Simulation summary

rhombohedral perovskite BiAlO3, neutral oxygen vacancy by r2SCAN+rVV10 → net moment change per monovacancy (ΔM_vac) 0.00 μB
In2SeS2 [Cc], neutral S vacancy by DFT (r2SCAN) → net moment change per monovacancy (ΔM_vac) 0.00 μB
Zn2GaPN4 [I-4], neutral Ga vacancy by DFT (r2SCAN) → net moment change per monovacancy (ΔM_vac) 3 μB
ScAgZn4 [F-43m], neutral zinc vacancy by DFT (r2SCAN) → net moment change per monovacancy (ΔM_vac) 0.00 μB
Hf2Rh3In2 [R3m], neutral indium vacancy by DFT (r2SCAN) → net moment change per monovacancy (ΔM_vac) 0.00 μB
PbSc2S4 [Pnma], neutral S vacancy by DFT (r2SCAN) → net moment change per monovacancy (ΔM_vac) 0.00 μB
CaCu6O8 [Fm-3m], neutral O vacancy by DFT (r2SCAN) → net moment change per monovacancy (ΔM_vac) -3.39 μB
Ca11Pt4In9 [Cmmm], neutral calcium vacancy by DFT (r2SCAN) → net moment change per monovacancy (ΔM_vac) 0.00 μB